Simulation summary

formula	symmetry	system	theory	result
SnGe$_{3}$S$_{2}$Se$_{2}$(11$\bar{2}$0) surface	R3m	3.9 Å film	DFT-LDA	calculated smallest direct gap 0.992 eV
LaAlSiO5	C2/c	-	PBEsol+D3	volume 11 Å³ per atom
YAg$_{2}$Si$_{2}$	I4/mmm	titanium-for-yttrium substitution, 1 in 5	r2SCAN meta-GGA	substitution energy 2.7 eV
NaTlCdTe$_{2}$	C2/m	lithium-for-cadmium substitution, 1 in 6	r2SCAN meta-GGA	lattice constant a 18.16 Å; lattice constant b 4.786 Å; lattice constant c 8.880 Å; mean distance from the doped site to its 4 nearest neighbours 2.888 Å; change in volume per atom -1.313 %
VHf$_{2}$Se$_{6}$	P$\bar{3}$1m	-	DFT-LDA	magnetic moment 0.1 μB per atom
CsMgBi(100) surface	P4/nmm	7.5 Å film	HSE06 hybrid DFT	electron affinity 2.6 eV
CaHOAt	C2/m	-	r2SCAN meta-GGA	electron effective mass 0.26 electron masses
Ir$_{2}$Si	Pnma	germanium-for-silicon substitution, 1 in 8	DFT (PBEsol)	density of states within about 0.4 eV of the Fermi level 0.485 states/eV per atom
NaSrRu$_{2}$O$_{6}$	Pmc2$_{1}$	neutral vacant sodium site, 40-atom cell	PBEsol+DMFT	largest lasting moment of a d shell in the paramagnet 1.592 μB; largest instantaneous moment of a d shell 2.169 μB
TiS$_{2}$I$_{2}$	C2/m	neutral vacant sulfur site (site 1 of 2), 30-atom cell, from the pure elements	rVV10	formation energy 0.3 eV
rutile-type iridium(IV) oxide	-	zinc-for-iridium substitution, 1 in 8	r2SCAN meta-GGA	lattice constant a 4.491 Å; lattice constant c 3.154 Å; mean distance from the doped site to its 6 nearest neighbours 2.026 Å; change in volume per atom -0.064 %
Nb$_{3}$N$_{2}$	R$\bar{3}$c	neutral hydrogen interstitial, 40-atom cell, Nb-rich	r2SCAN meta-GGA	formation energy 0.1 eV